At the WC level, PdNi6Cu2Sn3 (P-3m1) (at 6 GPa) shows an average DOS within approximately ±0.4 eV of the Fermi level of 0.538 states/eV per atom.

According to DFT-PBEsol, HfTi2V3N6 (C2/m) has an average DOS within approximately ±0.4 eV of the Fermi level of 0.552 states/eV per atom.

At the r²SCAN+rVV10 level, Si6C5Ge (P3m1) shows an average DOS within approximately ±0.4 eV of the Fermi level of 0.127 states/eV per atom.

According to DFT-PBEsol, Pd2Ag7Cu3Sn4 (Pm) (-3.6% uniaxial strain along [001], other dimensions held) has an average DOS within approximately ±0.4 eV of the Fermi level of 0.308 states/eV per atom and a σ (uniaxial, tension positive) of -6.474 GPa.

At the DFT (r2SCAN) level, Ga3Al3N4Sb2 (P3m1) shows an average DOS within approximately ±0.4 eV of the Fermi level of 0.187 states/eV per atom.

According to DFT-PBEsol, Ta2Nb5C7 (C2/m) has an average DOS within approximately ±0.4 eV of the Fermi level of 0.348 states/eV per atom.

At the DFT-PBE level, AgO2 (Fd-3m) (remark: doubtful) shows an average DOS within approximately ±0.4 eV of the Fermi level of 1.069 states/eV per atom.

At the DFT-PBE level, ZrNb4VN6 (P3m1) shows an average DOS within approximately ±0.4 eV of the Fermi level of 0.536 states/eV per atom.